Simulation summary

Task: estimate the r2SCAN shifted to the HSE06 gap result for monoclinic Na2 Se3 Zr1 (space group #12).
Answer: refractive index along c* at a wavelength of 589 nm 2.75, nb(589 nm) 3.06 and a-axis refractive index at 589 nm 3.11

Task: estimate the r2SCAN meta-GGA result for triclinic Na1 O8 Pr1 Se2 (space group #2).
Answer: Na-site Vzz 0.95 ×10²¹ V/m², EFG asymmetry parameter η at the Na site 0.27, Na NQCC (absolute value) 2.40 MHz and highest NQR transition frequency for Na 1.22 MHz

Task: estimate the r2SCAN meta-GGA result for tetragonal In2 Ni9 V1 (space group #123).
Answer: resistivity × MFP, worst axis 27.3 ×10⁻¹⁶ Ω m² and spin polarization of the current 6 %

Q: What does r2SCAN meta-GGA give for trigonal H1 Mg1 P1 Ra1 (space group #156)?
A: The Ra-site Vzz is 11.6 ×10²¹ V/m², the EFG asymmetry parameter η at the Ra site is 0.00, the Mg-site Vzz is 0.66 ×10²¹ V/m², the EFG asymmetry parameter η at the Mg site is 0.00, the Mg NQCC (absolute value) is 3.18 MHz and the highest NQR transition frequency for Mg is 0.954 MHz.

Q: What does r2SCAN+rVV10 give for triclinic C2H18CdN2O12S2 (space group #2)?
A: The calculated band gap is 5.4 eV.

Q: What does r2SCAN+U+rVV10 give for monoclinic Cl8 Cs2 Mn3 (space group #12)?
A: The formation energy relative to the convex hull is 65 meV per atom and the density ρ is 3.03 g/cc.

Task: estimate the r2SCAN shifted to the HSE06 gap+SOC result for Ca3PbBr6Cl2 (space group C2/m).
Answer: static index of refraction (electronic only) 1.90, electronic part of the relative permittivity (εel) 3.59, 589 nm refractive index 1.96, birefringence in the long-wavelength limit 0.042, optical anisotropy Δn (589 nm) 0.047 and constringence 20

Task: estimate the r2SCAN+rVV10 result for orthorhombic La3 Te6 Y1 (space group #58).
Answer: mean Bader atomic volume of lanthanum 23.4 Å^3, mean Bader atomic volume of yttrium 16.1 Å^3 and mean Bader atomic volume of tellurium 41.6 Å^3